According to PW91, Li2NiZrO4 (space group #12) (uniaxial strain ε = -2.4% along [010]) (remark: doubtful) has a CBM effective mass of 2.35 m_e.